Simulation summary

Q: What does DFT (r2SCAN) give for AgZnPO4 (silver zinc phosphate) (space group I-4)?
A: The electron effective mass m* is 0.45 m_0.

Q: What does r2SCAN+rVV10 give for K2SrHgCl6 (space group R3)?
A: The electron effective mass m* is 0.84 m_0.

Q: What does r2SCAN+rVV10 give for Ca3PbSe4 (space group Cmmm)?
A: The electron effective mass m* is 0.47 m_0.

Q: What does r2SCAN+rVV10 give for C8H14O5 (space group P21)?
A: The electron effective mass m* is 1.90 m_0.

Task: estimate the r2SCAN+rVV10 result for Rb5PTe (space group P4/mmm).
Answer: electron effective mass m* 0.23 m_0

Task: estimate the DFT (r2SCAN) result for BaLaCuRuO6 (space group P1).
Answer: electron effective mass m* 1.90 m_0

Q: What does r2SCAN+rVV10 give for Sr2HgSbAs (space group Cmc21)?
A: The electron effective mass m* is 0.10 m_0.

Q: What does r2SCAN+rVV10 give for K2Cu2PaSe4 (space group C2/m)?
A: The electron effective mass m* is 1.90 m_0.

Q: What does DFT (r2SCAN) give for RbAg3Cd4F12 (space group Im-3)?
A: The electron effective mass m* is 0.46 m_0.

Q: What does r2SCAN+U+rVV10 give for Rb3Mn2I2Br5 (space group I4/mmm)?
A: The electron effective mass m* is 0.45 m_0.

Task: estimate the r2SCAN+U result for NiInGaO4 (space group Imma).
Answer: electron effective mass m* 0.26 m_0

Task: estimate the DFT (r2SCAN) result for SrZrO3 (space group C2/m).
Answer: electron effective mass m* 0.54 m_0

Q: What does r2SCAN+rVV10 give for K2LaYS4 (space group P2/m)?
A: The electron effective mass m* is 0.67 m_0.

Q: What does r2SCAN+rVV10 give for Fr2Se3 (space group Cmc21)?
A: The electron effective mass m* is 0.51 m_0.

Q: What does r2SCAN+U give for Li2NiMn3O8 (space group P4332)?
A: The electron effective mass m* is 1.40 m_0.

Task: estimate the DFT (r2SCAN) result for BaPdCr2O8 (space group P-3).
Answer: electron effective mass m* 6.10 m_0

Q: What does DFT (r2SCAN) give for Na4O(CO3) (space group P1)?
A: The electron effective mass m* is 0.57 m_0.

Task: estimate the r2SCAN+rVV10 result for C15H11BrO (space group P-1).
Answer: electron effective mass m* 5.10 m_0

Q: What does r2SCAN+rVV10 give for C9H8BrIOSe (space group P21)?
A: The electron effective mass m* is 4.20 m_0.

Q: What does DFT (r2SCAN) give for Cu2ZrTeSe2 (space group C2/m)?
A: The electron effective mass m* is 0.83 m_0.

Task: estimate the DFT (r2SCAN) result for RbCrP2S7 (space group C2).
Answer: electron effective mass m* 4.60 m_0

Task: estimate the DFT (r2SCAN) result for AcBiSnO6 (space group P-31c).
Answer: electron effective mass m* 0.50 m_0

Task: estimate the r2SCAN+rVV10 result for C10H10Cd2N4O10 (space group P21/c).
Answer: electron effective mass m* 25.00 m_0

Q: What does r2SCAN+U give for GdMn3V4O12 (space group R-3)?
A: The electron effective mass m* is 2.40 m_0.